First-principles data

* reaction Ti(N(CH3)2)2Cl2* → Ti(N(CH3)2)Cl2* + N(CH3)2* on Si/Ti-terminated C54-TiSi2(131) (axes a < b < c): harmonic transition-state theory on RPBE//rev-vdW-DF2 (remark: it probably has a faster way to split) 200 °C forward rate constant, log10(k/s⁻¹) 8.0, 300 °C forward rate constant, log10(k/s⁻¹) 8.8, 400 °C forward rate constant, log10(k/s⁻¹) 9.4, base-10 logarithm of the per-site reverse rate constant in s⁻¹ at 300 °C and unit coverages -5.6, log10 of the reactive uptake coefficient per gas-surface collision at T = 300 °C -5.3
* bond cleavage in CH₂CCHCCH* yielding CH₂CCHC* and CH* on the Sc/Si-terminated (010) facet of ScSi (axes chosen so that c < a < b): harmonic transition-state theory on r2SCAN+rVV10//rev-vdW-DF2 (remark: the same calculation in rev-vdW-DF2 missed its lab check on barriers) 200 °C forward rate constant, log10(k/s⁻¹) 1.6, 300 °C forward rate constant, log10(k/s⁻¹) 3.7, 400 °C forward rate constant, log10(k/s⁻¹) 5.1, base-10 logarithm of the per-site reverse rate constant in s⁻¹ at 300 °C and unit coverages 5.7, log10 of the reactive uptake coefficient per gas-surface collision at T = 300 °C 0.0
* reaction Al(CH₃CH(CH₂)CH₃)2(EtCp)* → Al(CH₃CH(CH₂)CH₃)(EtCp)* + CH₃CH(CH₂)CH₃* on Al/Ir-terminated IrAl(110): harmonic transition-state theory on r2SCAN+rVV10//rev-vdW-DF2 (remark: the same calculation in rev-vdW-DF2 missed its lab check on barriers; an adsorbate's ring lies on the surface, and has nearly left its metal; only an estimate, as no saddle converged) 200 °C forward rate constant, log10(k/s⁻¹) 7.5, 300 °C forward rate constant, log10(k/s⁻¹) 8.5, 400 °C forward rate constant, log10(k/s⁻¹) 9.3, base-10 logarithm of the per-site reverse rate constant in s⁻¹ at 300 °C and unit coverages 4.3
* CHNH(ads) → CNH(ads) + H(ads) on Al-terminated D023-ZrAl₃(110): harmonic transition-state theory on RPBE//rev-vdW-DF2 (remark: a much lower path may exist) 200 °C forward rate constant, log10(k/s⁻¹) 0.2, 300 °C forward rate constant, log10(k/s⁻¹) 2.5, 400 °C forward rate constant, log10(k/s⁻¹) 4.2, base-10 logarithm of the per-site reverse rate constant in s⁻¹ at 300 °C and unit coverages 9.1